Computed values

With WC, we obtain for ScNi2 (Fd-3m) an electronic DOS in a window of about ±0.2 eV centered on the Fermi energy of 0.715 states/eV per atom.